Compound, Space group, Method, Electronic DOS in a window of about ±0.2 eV centered on the Fermi energy [states/eV per atom]
Ti₂Se₃, "P2₁/m, no. 11", r2SCAN+D3(BJ), 0.443